| formula | symmetry | functional | calculated separation of the self-trapped hole level from the CBM (any SOC correction included in the gap) [eV] |
|---|---|---|---|
| ZnMgO2 | Pna2_1, no. 33 | derived from HSE06, and from the study of self-trapping (r2SCAN, with the carrier's self-interaction removed), with any spin-orbit correction | 3.11 |